DFT results

N_i at the (110) twin boundary in MnP-type NiSi (most stable interstitial site, one solute atom per 0.68 nm²) was studied in r²SCAN (remark: not checked against measurements), where its E_seg relative to a bulk NiSi interstitial site (negative = bound) equals -0.49 eV. interstitial N at the coincidence interface of Pnma NiSi(010) with two sheets of graphene (one solute atom per 1.13 nm², matched at 4:21 surface cells, rotated by 12.6°, graphene strained by 2.4% and 1%) was studied in RPBE+D4 (remark: not checked against measurements; an idealized interface, with no sites tried inside the graphene), where its minimum segregation energy over all sites, referenced to an interstitial site in bulk NiSi (negative = attractive) equals -3.14 eV.